{"formula": "NiYb", "case": "film with its surfaces parallel to the (010) planes, roughly 10 angstroms thick", "xc": "HISS", "theoretical band gap E_g [eV]": 0.00}